Computed values

At the rev-vdW-DF2 level, an ordered monolayer of the carboxylic acid C19H38O2 (R-COOH → RCOO* + ½ H2, R = octadecyl) on bare (111)-oriented copper surface (4.55 molecules per nm², 1 per cell) (remark: this kind of calculation missed its lab check; such tilts were far too large) shows a θ_tilt of the chains (vs surface normal) of 40 °.